Task: estimate the DFT-HSE06 result for a neutral sulfur antisite on the lead site (site 1 of 2) in PbSnSSe (Cm, no. 8) (36-atom supercell, elemental reference states) (remark: doubtful: it includes the strain energy of another functional's geometry).
Answer: energy of formation 2.00 eV

Q: What does DFT-r2SCAN give for the (110) surface of Ta4NbIr5 (P4/mmm) (8.1 Å film)?
A: The nearest-neighbor distance averaged over all atoms is 2.676 Å, the film thickness measured between the outermost atomic centers is 6.284 Å and the minimum atomic pair distance r_min is 2.602 Å.

Task: estimate the DFT (LDA) result for K2MgH4 (I4/mmm, no. 139).
Answer: calculated band-gap energy 3.08 eV

Q: What does DFT-HSE06 give for TiRu3Al2 (010) (Cmmm, no. 65) (19.0 Å slab)?
A: The density of states within about 0.2 eV of the Fermi energy is 0.416 states/eV per atom.

Task: estimate the DFT-HSE06 result for the (100) surface of NbNi2Al5 (I4/mmm) (9.8 Å film) (remark: doubtful).
Answer: density of states within about 0.2 eV of the Fermi energy 0.244 states/eV per atom

Q: What does DFT-HSE06 give for Au substituting for Mg in MgLa4Cu (P4/mmm) (11.1% Au)?
A: The density of states within about 0.4 eV of the Fermi energy is 1.008 states/eV per atom.

Q: What does PBEsol+DMFT give for V2Te9 (C2/c)?
A: The max. long-lived d moment (PM state) is 0.293 Bohr magnetons and the largest equal-time local magnetic moment of any d shell is 1.904 Bohr magnetons.

Q: What does optB88-vdW give for a neutral silver monovacancy (site 1 of 2) in Au4Ag3Al (P4/mmm, no. 123) (32-atom supercell, elemental reference states) (remark: doubtful: it includes the strain energy of another functional's geometry)?
A: The energy of formation is 0.77 eV.

Task: estimate the DFT-PBEsol result for mercury replacing zinc (site 2 of 2) in 4H-zinc sulphide (sublattice concentration 1/16).
Answer: calculated widest band gap in the vicinity of the Fermi level 1.810 eV and calculated HOMO-LUMO gap 1.810 eV
When undoped ZnS (4H, P63mc) is measured, the band gap is 3.85 eV.

Task: estimate the rev-vdW-DF2 result for lithium replacing copper in RuCu3Al8 (Pm-3m, no. 221) (sublattice concentration 1/6).
Answer: density of states within about 0.4 eV of the Fermi energy 0.414 states/eV per atom

Q: What does BEEF-vdW give for Ba3NiRu2Ir3Sb4As2 (C2, no. 5) (remark: doubtful: it includes the strain energy of another functional's geometry)?
A: The ΔE_mix vs. F222 Ba3NiRu2Ir3As6 and F222 Ba3NiRu2Ir3Sb6 is 8.804 meV per atom.

Task: estimate the DFT-PBEsol result for a (10-10) thin film of LuAgSn (thickness ≈ 8 Å, Au substituted for the outermost Ag).
Answer: workfunction 4.74 eV

Q: What does DFT-PBEsol give for cadmium selenide (100) (P42/mnm, no. 136) (11.1 Å slab)?
A: The EA is 4.55 eV.
In the lab, CdSe (wurtzite, P63mc) shows an electron affinity of 4.95 eV (300 K).

Task: estimate the r²SCAN+rVV10 result for silicon replacing platinum in L12 PtNi3 (sublattice concentration 1/8).
Answer: substitutional energy -0.94 eV

Q: What does DFT-r2SCAN give for strontium tellurate (010) (P2/c, no. 13) (12.1 Å slab)?
A: The ionization potential is 5.81 eV.

Task: estimate the DFT-PBEsol result for the (001) surface of Sr2SiF8 (C2/m) (4.4 Å film).
Answer: surface energy σ 0.32 J m⁻²

Q: What does r²SCAN+SOC give for a neutral calcium antisite on the bismuth site in Ca5Bi3 (P63/mcm, no. 193) (simulation box of 32 atoms)?
A: The density of states within about 0.4 eV of the Fermi energy is 0.358 states/eV per atom.

Task: estimate the SCAN+rVV10 result for Rb3TaSe2Po2 (110) (Fmm2, no. 42) (12.7 Å slab) (remark: doubtful: it includes the strain energy of another functional's geometry).
Answer: surface energy σ 0.23 J m⁻²

Q: What does DFT-PBEsol give for P substituting for Ge (next to 2 Ge and 2 Sn) in SnGe (P-4m2) (1 in 16)?
A: The density of states within about 0.4 eV of the Fermi energy is 0.167 states/eV per atom.

Task: estimate the EV93 result for HfNb4N5 (100) (I4/m, no. 87) (14.1 Å slab).
Answer: density of states within about 0.2 eV of the Fermi energy 0.330 states/eV per atom

Q: What does DFT-PBEsol give for a neutral Co vacancy (site 1 of 4) in Hf2Co12P7 (P-6) (42-atom cell, from the pure elements)?
A: The energy of formation is 1.31 eV.

Task: estimate the DFT (LDA) result for MgBeSe2 (Cm).
Answer: harmonic mean of the directional hole effective masses 0.459 m_e

Q: What does PET-MAD-S 1.6 (machine-learned potential) give for Ca2MgPAs (Cmc21, no. 36)?
A: The VRH shear modulus G is 33.67 GPa, the polycrystalline Young's modulus (Hill) is 82.08 GPa, the Poisson's ratio (Voigt–Reuss–Hill average) is 0.219, the polycrystalline longitudinal sound velocity is 5.719 km/s, the polycrystalline transverse sound velocity is 3.431 km/s and the θD from elastic constants is 389.5 K.

Q: What does SevenNet-l3i5 (machine-learned potential) give for LuCuCoAsP (C2221, no. 20) (remark: doubtful: it relaxed to a cell whose proportions differ from the given one's by over 8%)?
A: The polycrystalline transverse sound velocity is 1.479 km/s and the θD from elastic constants is 201.8 K.

Q: What does rev-vdW-DF2 give for Ni3Sn4 (R-3m)?
A: The density of states within about 0.4 eV of the Fermi energy is 0.412 states/eV per atom.

Task: estimate the N12 result for a neutral Ni-on-Se antisite (next to 4 Co) in Co5NiSe8 (I-4m2) (28-atom cell, from the pure elements) (remark: doubtful: it includes the strain energy of another functional's geometry).
Answer: energy of formation 3.14 eV

Q: What does DFT-HSE06 give for Cr substituting for W in TiWCo3Al3 (P-4m2) (1 in 4) (remark: doubtful: it includes the strain energy of another functional's geometry)?
A: The substitutional energy is 0.05 eV.

Q: What does DFT-r2SCAN give for a neutral scandium antisite on the bromine site in Fr2ScTlBr6 (Fm-3m, no. 225) (30-atom supercell, elemental reference states)?
A: The energy of formation is 6.16 eV.

Task: estimate the DFT-PBEsol result for potassium azide (R-3m, no. 166).
Answer: formation enthalpy -0.21 eV per atom
In the lab, KN3 (I4/mcm) shows a formation enthalpy of -0.33 kcal/mol.

Task: estimate the r²SCAN+rVV10 result for MnZn2N3 (100) (Cmc21, no. 36) (4.7 Å slab) (remark: not the ground state).
Answer: magnetization M 0.33 μB/atom

Task: estimate the r²SCAN+rVV10 result for ruthenium replacing iridium in IrTe6I3 (R-3c, no. 167) (sublattice concentration 1/4).
Answer: a 15.45 Å, unit-cell parameter c 10.02 Å, avg. dopant–NN distance (6 neighbors) 2.666 Å and relative change in volume per atom -0.499 %

Task: estimate the DFT-r2SCAN result for ReAgF6 (R-3) (remark: doubtful).
Answer: largest local magnetic moment (spin contribution) 1.191 Bohr magnetons